Calculated properties

An O atom (neighbours Ga at 1.87 Å (which has 4 O), Zn at 2.01 Å (4 O), In at 2.09 Å (5 O); 2.37 Å from the defect) at an O vacancy (charge +2; the missing O was bonded to 2 In and 1 Zn; nearest metals Zn at 2.1 Å, In at 2.4 Å, In at 2.4 Å, Zn at 3.0 Å and In at 3.3 Å) in amorphous In-Ga-Zn oxide (In:Ga:Zn = 5:1:6) (1 eV broadening, energy scale calibrated to ZnO's measured peak) was studied in r2SCAN with half a core hole (remark: not checked against measurements; a learned potential made the glass; includes a lasting rearrangement of the glass), where its O K-edge absorption cross section at the 1st of 3 peaks equals 0.76 Mb, its σ_peak (O K-edge, 2nd of 3 peaks) equals 1.38 Mb and its maximum cross-section of the 3rd of 3 peaks in the O K-edge absorption spectrum equals 0.51 Mb. Within LAK with a full core hole on r2SCAN geometries, an O atom (neighbours In at 2.07 Å (which has 5 O), Zn at 2.12 Å (4 O), In at 2.21 Å (6 O), In at 2.55 Å (5 O); 2.93 Å from the defect) at an O vacancy (charge +2; the missing O was bonded to 3 In; nearest metals In at 1.9 Å, In at 2.1 Å, In at 2.6 Å, Zn at 2.9 Å and Zn at 3.3 Å) in amorphous indium-zinc oxide (1:1 In:Zn) (smeared by 1 eV, energy axis anchored to the peak position measured for ZnO) (remark: not checked against measurements; a learned potential made the glass) is found to have an O K-edge absorption cross section at the 1st of 2 peaks of 1.01 Mb and a σ_peak (O K-edge, 2nd of 2 peaks) of 0.94 Mb. An O atom (neighbours Ga at 1.87 Å (which has 4 O), In at 2.09 Å (5 O), In at 2.21 Å (5 O), In at 2.54 Å (4 O); 2.4 Å from the defect) at an O vacancy (charge 0; the missing O was bonded to 2 In and 1 Ga; nearest metals Ga at 1.9 Å, In at 1.9 Å, In at 2.4 Å, Zn at 3.3 Å and Zn at 3.4 Å) in a-InGaZnO4 at a low density of 4.75 g/cm³ (smeared by 1 eV, energy axis anchored to the peak position measured for ZnO) was studied in LAK with a full core hole on r2SCAN geometries (remark: not checked against measurements; a learned potential made the glass; the structure isn't a minimum in HSE06), where its O K-edge absorption cross section at the 1st of 2 peaks equals 1.05 Mb and its σ_peak (O K-edge, 2nd of 2 peaks) equals 0.67 Mb. Within LAK with a full core hole on r2SCAN geometries, an O atom (neighbours Ga at 1.88 Å (which has 4 O), In at 2.10 Å (5 O), In at 2.11 Å (4 O); 2.62 Å from the defect) at an O vacancy (charge 0; the missing O was bonded to 4 In; nearest metals In at 1.7 Å, In at 1.9 Å, In at 2.4 Å, In at 2.7 Å and In at 3.5 Å) in non-crystalline In–Ga–Zn oxide with [In]:[Ga]:[Zn] = 4:1:1 (smeared by 1 eV, energy axis anchored to the peak position measured for ZnO) (remark: not checked against measurements; a learned potential made the glass) is found to have an O K-edge absorption cross section at the 1st of 2 peaks of 1.01 Mb and a σ_peak (O K-edge, 2nd of 2 peaks) of 0.37 Mb. An O atom (neighbours Zn at 1.93 Å (which has 4 O), In at 2.05 Å (5 O), In at 2.17 Å (5 O)) in amorphous In-Ga-Zn oxide (In:Ga:Zn = 1:1:2) (defect-free, quenched sample 2, 1 eV broadening, energy scale calibrated to ZnO's measured peak) was studied in r2SCAN with a full core hole (remark: not checked against measurements; a learned potential made the glass), where its O K-edge absorption cross section at the 1st of 2 peaks equals 1.02 Mb and its σ_peak (O K-edge, 2nd of 2 peaks) equals 0.78 Mb. Within r2SCAN with a full core hole, an O atom (neighbours In at 2.12 Å (which has 5 O), In at 2.15 Å (6 O), In at 2.19 Å (5 O), In at 2.20 Å (5 O)) in amorphous In2O3 (defect-free, quenched sample 4, 1 eV broadening, energy scale calibrated to ZnO's measured peak) (remark: not checked against measurements; a learned potential made the glass) is found to have an O K-edge absorption cross section at the 1st of 3 peaks of 1.26 Mb, a σ_peak (O K-edge, 2nd of 3 peaks) of 0.62 Mb and a maximum cross-section of the 3rd of 3 peaks in the O K-edge absorption spectrum of 0.68 Mb. An O atom (neighbours Ga at 1.82 Å (which has 4 O), Ga at 1.86 Å (5 O), In at 2.25 Å (6 O)) in amorphous In-Ga-Zn oxide (In:Ga:Zn = 1:3:2) (defect-free, quenched sample 1, 1 eV broadening, energy scale calibrated to ZnO's measured peak) was studied in r2SCAN with a full core hole (remark: not checked against measurements; a learned potential made the glass), where its O K-edge absorption cross section at the 1st of 5 peaks equals 1.01 Mb, its σ_peak (O K-edge, 2nd of 5 peaks) equals 1.08 Mb, its maximum cross-section of the 3rd of 5 peaks in the O K-edge absorption spectrum equals 0.84 Mb, its oxygen K-edge X-ray absorption cross section at peak 4 of 5 equals 0.59 Mb and its oxygen K-edge X-ray absorption cross section at peak 5 of 5 equals 0.36 Mb. An O atom (neighbours Ga at 1.90 Å (which has 4 O), In at 2.13 Å (6 O), In at 2.13 Å (5 O), In at 2.49 Å (6 O)) in amorphous In-Ga oxide (In:Ga = 3:1) (defect-free, quenched sample 2, 1 eV broadening, energy scale calibrated to ZnO's measured peak) was studied in r2SCAN with a full core hole (remark: not checked against measurements; a learned potential made the glass), where its O K-edge absorption cross section at the 1st of 2 peaks equals 1.21 Mb and its σ_peak (O K-edge, 2nd of 2 peaks) equals 0.97 Mb. An O atom (neighbours Ga at 1.86 Å (which has 5 O), Zn at 1.87 Å (4 O), In at 2.05 Å (5 O); 2.51 Å from the defect) at an O vacancy (charge +2; the missing O was bonded to 2 In and 2 Zn; nearest metals Zn at 2.2 Å, Zn at 2.4 Å, In at 2.5 Å, In at 2.7 Å and Ga at 2.9 Å) in amorphous In-Ga-Zn oxide (In:Ga:Zn = 2:1:1) (1 eV broadening, energy scale calibrated to ZnO's measured peak) was studied in LAK with a full core hole on r2SCAN geometries (remark: not checked against measurements; a learned potential made the glass; includes a lasting rearrangement of the glass), where its O K-edge absorption cross section at the 1st of 5 peaks equals 0.81 Mb, its σ_peak (O K-edge, 2nd of 5 peaks) equals 0.86 Mb, its maximum cross-section of the 3rd of 5 peaks in the O K-edge absorption spectrum equals 0.55 Mb, its oxygen K-edge X-ray absorption cross section at peak 4 of 5 equals 0.55 Mb and its oxygen K-edge X-ray absorption cross section at peak 5 of 5 equals 0.52 Mb. Within r2SCAN with half a core hole, an O atom (of a hydroxyl; neighbours Zn at 2.02 Å (which has 5 O), Zn at 2.03 Å (4 O), In at 2.45 Å (6 O); H at 0.973 Å; 0.97 Å from the defect) at interstitial H (charge +1; as a hydroxyl; nearest metals Zn at 2.4 Å, In at 2.5 Å, Zn at 2.5 Å, In at 2.6 Å and In at 2.6 Å) in non-crystalline In–Ga–Zn oxide with [In]:[Ga]:[Zn] = 4:2:3 (smeared by 1 eV, energy axis anchored to the peak position measured for ZnO) (remark: not checked against measurements; a learned potential made the glass) is found to have an O K-edge absorption cross section at the 1st of 2 peaks of 0.87 Mb and a σ_peak (O K-edge, 2nd of 2 peaks) of 1.58 Mb. Within LAK with a full core hole on r2SCAN geometries, an O atom (neighbours Ga at 1.86 Å (which has 5 O), Zn at 1.88 Å (4 O), In at 2.20 Å (5 O); 3.08 Å from the defect) at an O vacancy (charge 0; the missing O was bonded to 3 In; nearest metals In at 1.8 Å, In at 2.0 Å, In at 2.6 Å, Ga at 3.4 Å and Ga at 4.0 Å) in non-crystalline In–Ga–Zn oxide with [In]:[Ga]:[Zn] = 1:2:1 (smeared by 1 eV, energy axis anchored to the peak position measured for ZnO) (remark: not checked against measurements; a learned potential made the glass; includes a lasting rearrangement of the glass) is found to have an O K-edge absorption cross section at the 1st of 4 peaks of 0.81 Mb, a σ_peak (O K-edge, 2nd of 4 peaks) of 0.82 Mb, a maximum cross-section of the 3rd of 4 peaks in the O K-edge absorption spectrum of 0.71 Mb and an oxygen K-edge X-ray absorption cross section at peak 4 of 4 of 0.59 Mb. Within r2SCAN with a full core hole, an O atom (neighbours Zn at 1.94 Å (which has 4 O), Ga at 1.99 Å (5 O), In at 2.19 Å (6 O), In at 2.37 Å (6 O); 1.52 Å from the defect) at an O vacancy (charge +2; the missing O was bonded to 3 In and 1 Zn; nearest metals Zn at 2.1 Å, In at 2.2 Å, In at 2.3 Å, In at 2.3 Å and Ga at 3.4 Å) in non-crystalline In–Ga–Zn oxide with [In]:[Ga]:[Zn] = 10:1:1 (smeared by 1 eV, energy axis anchored to the peak position measured for ZnO) (remark: not checked against measurements; a learned potential made the glass) is found to have an O K-edge absorption cross section at the 1st of 2 peaks of 1.47 Mb and a σ_peak (O K-edge, 2nd of 2 peaks) of 0.65 Mb. Within LAK with a full core hole on r2SCAN geometries, an O atom (neighbours Zn at 1.97 Å (which has 4 O), In at 2.14 Å (6 O), In at 2.31 Å (6 O), In at 2.51 Å (6 O)) in non-crystalline In–Ga–Zn oxide with [In]:[Ga]:[Zn] = 3:1:1 (non-defective cell, melt-quench realization 1, spectrum broadened by 1 eV, photon energies calibrated using the experimental ZnO peak) (remark: not checked against measurements; a learned potential made the glass) is found to have an O K-edge absorption cross section at the 1st of 3 peaks of 0.99 Mb, a σ_peak (O K-edge, 2nd of 3 peaks) of 0.61 Mb and a maximum cross-section of the 3rd of 3 peaks in the O K-edge absorption spectrum of 0.64 Mb. Within r2SCAN with half a core hole, an O atom (neighbours In at 2.04 Å (which has 5 O), In at 2.07 Å (5 O), In at 2.08 Å (5 O)) in amorphous In-Ga-Zn oxide (In:Ga:Zn = 3:1:2) (defect-free, quenched sample 3, 1 eV broadening, energy scale calibrated to ZnO's measured peak) (remark: not checked against measurements; a learned potential made the glass) is found to have an O K-edge absorption cross section at the 1st of 3 peaks of 1.02 Mb, a σ_peak (O K-edge, 2nd of 3 peaks) of 0.84 Mb and a maximum cross-section of the 3rd of 3 peaks in the O K-edge absorption spectrum of 0.48 Mb. Within r2SCAN with half a core hole, an O atom (neighbours Ga at 1.81 Å (which has 4 O), Zn at 2.03 Å (5 O), Zn at 2.03 Å (5 O), In at 2.49 Å (6 O)) in non-crystalline In–Ga–Zn oxide with [In]:[Ga]:[Zn] = 1:3:6 (non-defective cell, melt-quench realization 4, spectrum broadened by 1 eV, photon energies calibrated using the experimental ZnO peak) (remark: not checked against measurements; a learned potential made the glass) is found to have an O K-edge absorption cross section at the 1st of 3 peaks of 1.09 Mb, a σ_peak (O K-edge, 2nd of 3 peaks) of 0.83 Mb and a maximum cross-section of the 3rd of 3 peaks in the O K-edge absorption spectrum of 0.99 Mb. Within r2SCAN with half a core hole, an O atom (of a hydroxyl; neighbours Zn at 1.94 Å (which has 4 O), Zn at 1.97 Å (4 O), Zn at 2.09 Å (4 O); H at 1.015 Å; 1.02 Å from the defect) at interstitial H (charge +1; as a hydroxyl; nearest metals Zn at 2.4 Å, Zn at 2.5 Å, Zn at 2.5 Å, Zn at 2.5 Å and In at 2.6 Å) in amorphous In-Zn oxide (In:Zn = 1:3) (1 eV broadening, energy scale calibrated to ZnO's measured peak) (remark: not checked against measurements; a learned potential made the glass) is found to have an O K-edge absorption cross section at the 1st of 3 peaks of 1.22 Mb, a σ_peak (O K-edge, 2nd of 3 peaks) of 1.09 Mb and a maximum cross-section of the 3rd of 3 peaks in the O K-edge absorption spectrum of 0.64 Mb. Within r2SCAN with half a core hole, an O atom (neighbours Ga at 1.82 Å (which has 5 O), In at 2.04 Å (6 O), In at 2.13 Å (6 O)) in amorphous indium-gallium oxide (1:1 In:Ga) (defect-free, quenched sample 2, rearranged to a lower-energy structure, broadened by 1 eV, energy axis aligned to the experimental ZnO peak) (remark: not checked against measurements; a learned potential made the glass) is found to have an O K-edge absorption cross section at the 1st of 2 peaks of 0.93 Mb and a σ_peak (O K-edge, 2nd of 2 peaks) of 1.20 Mb. An O atom (neighbours Ga at 1.85 Å (which has 4 O), Zn at 1.90 Å (4 O), Zn at 1.97 Å (4 O)) in non-crystalline In–Ga–Zn oxide with [In]:[Ga]:[Zn] = 1:1:4 (non-defective cell, melt-quench realization 2, spectrum broadened by 1 eV, photon energies calibrated using the experimental ZnO peak) was studied in r2SCAN with a full core hole (remark: not checked against measurements; a learned potential made the glass), where its O K-edge absorption cross section at the 1st of 2 peaks equals 1.49 Mb and its σ_peak (O K-edge, 2nd of 2 peaks) equals 0.50 Mb. An O atom (neighbours Ga at 1.81 Å (which has 5 O), Ga at 1.84 Å (4 O), Ga at 1.88 Å (5 O)) in amorphous Ga2O3 (a-Ga2O3) (non-defective cell, melt-quench realization 1, spectrum broadened by 1 eV, photon energies calibrated using the experimental ZnO peak) was studied in r2SCAN with half a core hole (remark: not checked against measurements; a learned potential made the glass), where its O K-edge absorption cross section at the 1st of 2 peaks equals 0.71 Mb and its σ_peak (O K-edge, 2nd of 2 peaks) equals 1.69 Mb.